Simulation summary

Calculations on LiPaAt₆ (space group C2, No. 5) with r2SCAN+rVV10 yield a mean Bader basin volume V_Bader of Li of 4.3 Å^3, a mean Bader basin volume V_Bader of Pa of 22.1 Å^3 and a mean Bader basin volume V_Bader of At of 53.0 Å^3.

Calculations on EuHfS₃ (space group Pnma, No. 62) with r²SCAN yield a mean Bader basin volume V_Bader of Eu of 19.3 Å^3, a mean Bader basin volume V_Bader of Hf of 12.3 Å^3 and a mean Bader basin volume V_Bader of S of 27.1 Å^3.

Calculations on AcSiS3 (space group P21/c) with r2SCAN+rVV10 yield a mean Bader basin volume V_Bader of Ac of 24.1 Å^3, a mean Bader basin volume V_Bader of Si of 8.2 Å^3 and a mean Bader basin volume V_Bader of S of 30.0 Å^3.

With r²SCAN, we obtain for Cs₃Ca₂PaO₆ (space group C2/m, No. 12) a mean Bader basin volume V_Bader of Cs of 29.2 Å^3, a mean Bader basin volume V_Bader of Ca of 12.6 Å^3, a mean Bader basin volume V_Bader of Pa of 16.1 Å^3 and a mean Bader basin volume V_Bader of O of 16.5 Å^3.

Calculations on YMg₂Au₄In (space group R3̄m, No. 166) with r²SCAN yield a mean Bader basin volume V_Bader of Y of 15.1 Å^3, a mean Bader basin volume V_Bader of Mg of 6.2 Å^3, a mean Bader basin volume V_Bader of Au of 28.6 Å^3 and a mean Bader basin volume V_Bader of In of 18.4 Å^3.

Calculations on Ir (space group P63/mmc) with r²SCAN yield a mean Bader basin volume V_Bader of Ir of 14.2 Å^3.

With r2SCAN+rVV10, we obtain for PuH₂Cl₆ (space group C2/c, No. 15) a mean Bader basin volume V_Bader of Pu of 18.2 Å^3, a mean Bader basin volume V_Bader of H of 4.7 Å^3 and a mean Bader basin volume V_Bader of Cl of 32.6 Å^3.

With r2SCAN+rVV10, we obtain for SrCuSb₂ (space group P4/nmm, No. 129) a mean Bader basin volume V_Bader of Sr of 19.4 Å^3, a mean Bader basin volume V_Bader of Cu of 15.6 Å^3 and a mean Bader basin volume V_Bader of Sb of 34.3 Å^3.